First-principles data

formula & symmetry & functional & remark & result \\
\hline
Ag2In2Se3S & #5 & r2SCAN+SOC & The undoped crystal's own electrons and holes change the coefficient by 10 μV/K or more up to 10¹⁸ per cm³ at 600 K and up to 10¹⁹ at 900 K, and the second set's often at heavier doping and lower temperature too. Those values, of which some even have their sign reversed, hang on the gap, and on giving electrons and holes the same relaxation time. r2SCAN usually makes a gap too narrow. HSE06 gives these bands a gap of 1.15 eV & S (undoped, τ ∝ 1/DOS, 600 K) -514 μV/K; S (undoped, τ ∝ 1/DOS, 900 K) -329 μV/K \\
chalcopyrite copper gallium telluride & #122 & r2SCAN+SOC & The undoped crystal's own electrons and holes change the coefficient by 10 μV/K or more up to 10¹⁹ per cm³ at 900 K, and the second set's often at heavier doping and lower temperature too. Those values hang on the gap, and on giving electrons and holes the same relaxation time. r2SCAN usually makes a gap too narrow. HSE06 gives these bands a gap of 1.18 eV & S (undoped, τ ∝ 1/DOS, 600 K) -484 μV/K; S (undoped, τ ∝ 1/DOS, 900 K) -286 μV/K \\
chalcopyrite MgSnSb2 & - & HSE06+SOC & - & S (undoped, τ ∝ 1/DOS, 600 K) -676 μV/K; S (undoped, τ ∝ 1/DOS, 900 K) -403 μV/K \\
CdZn4Se5 & #160 & HSE06+SOC & - & S (undoped, τ ∝ 1/DOS, 900 K) -1001 μV/K \\
Al2Te5 & #87 & r2SCAN+SOC & The undoped crystal's own electrons and holes change the coefficient by 10 μV/K or more up to 10¹⁸ per cm³ at 900 K, and the second set's often at heavier doping and lower temperature too. Those values hang on the gap, and on giving electrons and holes the same relaxation time. r2SCAN usually makes a gap too narrow. HSE06 gives these bands a gap of 1.58 eV & S (undoped, τ ∝ 1/DOS, 900 K) -549 μV/K \\
NdRuAsO & #129 & r2SCAN+SOC & The undoped crystal's own electrons and holes change the coefficient by 10 μV/K or more up to 10²¹ per cm³ at 300 K, up to 10²¹ at 600 K and up to 10²¹ at 900 K, and the second set's often at heavier doping and lower temperature too. Those values hang on the overlap, and on giving electrons and holes the same relaxation time. r2SCAN can close a real gap. In the DFT code and without spin-orbit coupling, HSE06 gives these bands no gap & S (undoped, τ ∝ 1/DOS, 300 K) -7 μV/K; S (undoped, τ ∝ 1/DOS, 600 K) -20 μV/K; S (undoped, τ ∝ 1/DOS, 900 K) -29 μV/K \\
BaSn2O3 & Imma & r2SCAN+SOC & The undoped crystal's own electrons and holes change the coefficient by 10 μV/K or more up to 10¹⁸ per cm³ at 900 K, and the second set's often at heavier doping and lower temperature too. Those values hang on the gap, and on giving electrons and holes the same relaxation time. r2SCAN usually makes a gap too narrow. HSE06 gives these bands a gap of 1.28 eV & S (undoped, τ ∝ 1/DOS, 600 K) -283 μV/K; S (undoped, τ ∝ 1/DOS, 900 K) -197 μV/K \\
Hf2Ru3Sb2 & R3m & r2SCAN+SOC & The undoped crystal's own electrons and holes change the coefficient by 10 μV/K or more up to 10¹⁸ per cm³ at 600 K and up to 10¹⁹ at 900 K, and the second set's often at heavier doping and lower temperature too. Those values hang on the gap, and on giving electrons and holes the same relaxation time. HSE06 gives these bands a gap of 1.05 eV & S (undoped, τ ∝ 1/DOS, 600 K) 546 μV/K; S (undoped, τ ∝ 1/DOS, 900 K) 364 μV/K \\
GaAl3Sb4 & #215 & r2SCAN+SOC & The undoped crystal's own electrons and holes change the coefficient by 10 μV/K or more up to 10¹⁸ per cm³ at 900 K, and the second set's often at heavier doping and lower temperature too. Those values hang on the gap, and on giving electrons and holes the same relaxation time. r2SCAN usually makes a gap too narrow. HSE06 gives these bands a gap of 0.90 eV & S (undoped, τ ∝ 1/DOS, 300 K) -945 μV/K; S (undoped, τ ∝ 1/DOS, 600 K) -488 μV/K; S (undoped, τ ∝ 1/DOS, 900 K) -325 μV/K \\
ZrAl3-type Pd3In & #139 & r2SCAN+SOC & The undoped crystal's own electrons and holes change the coefficient by 10 μV/K or more up to 10²¹ per cm³ at 300 K, up to 10²¹ at 600 K and up to 10²¹ at 900 K, and the second set's often at heavier doping and lower temperature too. Those values, of which some even have their sign reversed, hang on the overlap, and on giving electrons and holes the same relaxation time & S (undoped, τ ∝ 1/DOS, 300 K) -6 μV/K; S (undoped, τ ∝ 1/DOS, 600 K) -18 μV/K; S (undoped, τ ∝ 1/DOS, 900 K) -24 μV/K \\
trirutile magnesium bismuthate & - & HSE06+SOC & - & S (undoped, τ ∝ 1/DOS, 600 K) -926 μV/K; S (undoped, τ ∝ 1/DOS, 900 K) -618 μV/K \\
Sr4Sn4O11 & #6 & HSE06+SOC & - & S (undoped, τ ∝ 1/DOS, 600 K) -550 μV/K; S (undoped, τ ∝ 1/DOS, 900 K) -385 μV/K \\
Bi2AsS2 & #12 & r2SCAN+SOC & The undoped crystal's own electrons and holes change the coefficient by 10 μV/K or more up to 10¹⁹ per cm³ at 300 K, up to 10¹⁹ at 600 K and up to 10²⁰ at 900 K, and the second set's often at heavier doping and lower temperature too. Those values, of which some even have their sign reversed, hang on the gap, and on giving electrons and holes the same relaxation time. r2SCAN usually makes a gap too narrow. HSE06 gives these bands a gap of 0.12 eV & S (undoped, τ ∝ 1/DOS, 300 K) 62 μV/K; S (undoped, τ ∝ 1/DOS, 600 K) 40 μV/K; S (undoped, τ ∝ 1/DOS, 900 K) 19 μV/K \\
samarium nitride (SmN) & #225 & r2SCAN+SOC & The undoped crystal's own electrons and holes change the coefficient by 10 μV/K or more up to 10¹⁹ per cm³ at 300 K, up to 10²⁰ at 600 K and up to 10²⁰ at 900 K, and the second set's often at heavier doping and lower temperature too. Those values, of which some even have their sign reversed, hang on the gap, and on giving electrons and holes the same relaxation time. r2SCAN usually makes a gap too narrow. In the DFT code and without spin-orbit coupling, HSE06 gives these bands a gap of 0.65 eV & S (undoped, τ ∝ 1/DOS, 300 K) -293 μV/K; S (undoped, τ ∝ 1/DOS, 600 K) -184 μV/K; S (undoped, τ ∝ 1/DOS, 900 K) -145 μV/K \\
YP7 & P21/c & r2SCAN+SOC & The undoped crystal's own electrons and holes change the coefficient by 10 μV/K or more up to 10¹⁸ per cm³ at 600 K and up to 10¹⁹ at 900 K, and the second set's often at heavier doping and lower temperature too. Those values, of which some even have their sign reversed, hang on the gap, and on giving electrons and holes the same relaxation time. r2SCAN usually makes a gap too narrow. HSE06 gives these bands a gap of 1.14 eV & S (undoped, τ ∝ 1/DOS, 600 K) -236 μV/K; S (undoped, τ ∝ 1/DOS, 900 K) -234 μV/K \\
Cu2ZnIn2S5 & #8 & r2SCAN+SOC & The undoped crystal's own electrons and holes change the coefficient by 10 μV/K or more up to 10¹⁹ per cm³ at 600 K and up to 10²⁰ at 900 K, and the second set's often at heavier doping and lower temperature too. Those values, of which some even have their sign reversed, hang on the gap, and on giving electrons and holes the same relaxation time. r2SCAN usually makes a gap too narrow. HSE06 gives these bands a gap of 1.17 eV & S (undoped, τ ∝ 1/DOS, 300 K) -488 μV/K; S (undoped, τ ∝ 1/DOS, 600 K) -244 μV/K; S (undoped, τ ∝ 1/DOS, 900 K) -168 μV/K \\